DFT results

Formula	Symmetry	Functional	Result
CeZnPO	R-3m	r²SCAN	calculated least direct gap slope with log volume 2.42 eV; log moment slope with log volume 0.32; hydrostatic bulk modulus 97.6 GPa
W2AlFeO8	P-1	r2SCAN+U	calculated least direct gap slope with log volume -0.84 eV; log moment slope with log volume 0.21; hydrostatic bulk modulus 223 GPa
Mo2WSe4S2	P3m1	r2SCAN+rVV10	calculated least direct gap slope with log volume -0.98 eV; hydrostatic bulk modulus 35.1 GPa
Sr3ZnSb2O9	P-3m1	r²SCAN	calculated least direct gap slope with log volume -7.32 eV; hydrostatic bulk modulus 151 GPa
RuInSr2O6	P21/c	r²SCAN	calculated least direct gap slope with log volume 0.39 eV; log moment slope with log volume 0.10; hydrostatic bulk modulus 160 GPa
HfSc2MgO6	R3	r²SCAN	calculated least direct gap slope with log volume -2.37 eV; hydrostatic bulk modulus 174 GPa
CuLaSrSe3	Cmcm	r2SCAN+rVV10	calculated least direct gap slope with log volume -0.22 eV; hydrostatic bulk modulus 48.3 GPa
SnCrF4	C2/c	r2SCAN+U	calculated least direct gap slope with log volume 0.67 eV; log moment slope with log volume 0.03; hydrostatic bulk modulus 62.1 GPa